Computed values

## GaAl5P5As in No. 156, -3.6% biaxial strain in the (0001) plane
r²SCAN results
electron effective mass: 0.32 m_e